DFT results

| Formula | Symmetry | System | Theory | Remark | ²⁷Al isotropic hyperfine coupling constant [MHz] | b(²⁷Al) = (A_∥ − A_iso)/2 [MHz] |
|---|---|---|---|---|---|---|
| θ-Al2O3 | C2/m | Mg on Al's site next to N on O's site, charge +1, spin 1/2, on the O site with 3 Al at a mean 1.83 Å and the Al site with 6 O at a mean 1.93 Å, about C1 symmetry, nucleus: Al with 5 O at 1.87 to 1.93 Å and 1 N at 2.10 Å, 2.1 Å from the atom with the most spin | DD-PBE0 on HSE06 geometries | the isotropic part lacks core polarization | -13.7 | 1.20 |
| aluminum nitride (AlN) | - | nitrogen self-interstitial neighboring boron replacing aluminum, charge +1, spin 1, about Cs symmetry, nucleus: Al with 4 N at 1.84 to 2.02 Å, 2.02 Å from the atom with the most spin | r²SCAN on HSE06 geometries | the ground state is unsure; the isotropic part lacks core polarization | 4.25 | 2.11 |
| ordered Hf0.5Zr0.5O2 | Pc, no. 7 | scandium replacing hafnium neighboring aluminum replacing hafnium, polar orthorhombic phase, Hf and Zr in alternate (001) planes, charge -1, spin 1/2, about C1 symmetry, nucleus: Al with 6 O at 1.91 to 2.01 Å, part of the defect, 1.91 Å from the atom with the most spin | DD-PBE0 on HSE06 geometries | this charge is never the stable one; the isotropic part lacks core polarization | -29.2 | 1.06 |
| carbon (C) | Fd-3m, no. 227 | carbon self-interstitial neighboring a substitutional aluminum dopant, charge -2, spin 1/2, about Cs symmetry, nucleus: Al with 5 C at 1.80 to 2.04 Å, part of the defect, 2.4 Å from the atom with the most spin | PBEsol on HSE06 geometries | the isotropic part lacks core polarization | 1.90 | 0.81 |